DFT results

LAK with a full core hole on r²SCAN geometries run on a-InGaZnO4 (low density, 5.53 g/cc), O atom (neighbours Zn at 1.89 Å (which has 4 O), Zn at 1.91 Å (4 O), In at 2.13 Å (6 O)), defect-free, quenched sample 8, 1 eV broadening, energy scale calibrated to ZnO's measured peak (remark: not checked against measurements; a learned potential made the glass) finished: X-ray absorption cross-section σ at O K-edge peak 1 of 3 = 0.91 Mb, cross section at the 2nd of 3 maxima in the O K-edge NEXAFS = 0.84 Mb, σ_abs at the 3rd of 3 O K-edge peaks = 0.66 Mb